Q: What does PBEsol on HSE06 geometries give for the H–Au complex (Hᵢ–Au_{Si}) in diamond cubic Si (Fd3̄m) (charge -1, spin 1/2, about C1 symmetry, nucleus: Si with 3 Si at 2.31 to 2.36 Å, 1 Au at 2.43 Å and 1 H at 2.55 Å, 3.91 Å from the atom with the most spin) (remark: the isotropic part lacks core polarization)?
A: The ²⁹Si Fermi contact term is -50.6 MHz and the anisotropic part b of the silicon-29 hyperfine interaction (where A∥ = a + 2b) is -15.5 MHz.